According to r2SCAN, Sc4PdAg2Al in R-3m has a nearest neighbours (Sc–Pd) of 2.80 Å, a nearest neighbours (Sc–Ag) of 2.85 Å and a nearest neighbours (Sc–Al) of 2.97 Å.
According to HSE06, Dy3Si2O6Cl5 in C2/m (remark: 4f levels left out) has a computed least direct gap of 6.27 eV.
At the r2SCAN level, V2MnRh3 in Cmmm shows a states at the Fermi level of 0.64 per eV per atom.
According to HSE06, CoClF2 in P-1 has a computed band gap of 3.30 eV.
At the r2SCAN level, La2Pd4Si3P in P4mm shows a permittivity at 633 nm (ε1) of 0.27 and a permittivity at 633 nm (ε2) of 11.
According to r2SCAN, Y4CoSe3 in P2/c has a computed band gap of 0.19 eV.
According to r2SCAN, NbMn4Ru in F-43m has a mean Bader charge (Nb) of 1.03 e, a mean Bader charge (Mn) of -0.05 e and a mean Bader charge (Ru) of -0.82 e.
According to r2SCAN, Am2Ti2O5S2 in I4/mmm has a field gradient Vzz (Ti) of 2.50 ×10²¹ V/m², a field gradient's asymmetry (Ti) of 0.00, a quadrupole coupling size (Ti) of 15.0 MHz, a highest NQR line (Ti) of 3.21 MHz, a field gradient Vzz (S) of 0.38 ×10²¹ V/m² and a field gradient's asymmetry (S) of 0.00.
At the r2SCAN level, Rb3Zn2F9 in R-3c shows a field gradient Vzz (Rb) of 1.30 ×10²¹ V/m², a field gradient's asymmetry (Rb) of 0.35, a quadrupole coupling size (Rb) of 4.20 MHz, a highest NQR line (Rb) of 2.14 MHz, a field gradient Vzz (Zn) of -0.36 ×10²¹ V/m² and a field gradient's asymmetry (Zn) of 0.00.
According to r2SCAN+U, NH4Fe(HAsO4)2 in P-1 has a mean Bader charge (N) of -1.31 e, a mean Bader charge (H) of 0.57 e, a mean Bader charge (Fe) of 2.04 e, a mean Bader charge (As) of 2.85 e and a mean Bader charge (O) of -1.24 e.
At the r2SCAN level, Y2NiPt in P2_1/m shows a formation energy of -0.85 eV/atom.
According to r2SCAN, CaZr4Rh5 in P4/mmm has a reflectance (450 nm) of 38 %, a reflectance (550 nm) of 39 %, a reflectance (633 nm) of 48 % and a reflectance (650 nm) of 50 %.